Sc3PuS4 (space group #166)
functional: DFT-r2SCAN
interband ε2 (3 eV): 1.9
interband ε2 (5 eV): 5.2

WC-type chromium monocarbide (space group #187)
functional: DFT-r2SCAN
interband ε2 (0.5 eV): 7.8
interband ε2 (0.75 eV): 16
interband ε2 (1 eV): 26
interband ε2 (1.25 eV): 27
interband ε2 (1.5 eV): 28
interband ε2 (2 eV): 36

La2ZnGa (space group Fm-3m)
functional: DFT-r2SCAN
interband ε2 (3 eV): 10
interband ε2 (5 eV): 6.9

Ca2Ag5Ga5 (space group Pmmm)
functional: DFT-r2SCAN
interband ε2 (0.5 eV): 80
interband ε2 (0.75 eV): 49
interband ε2 (1 eV): 26
interband ε2 (1.25 eV): 22
interband ε2 (1.5 eV): 21
interband ε2 (2 eV): 13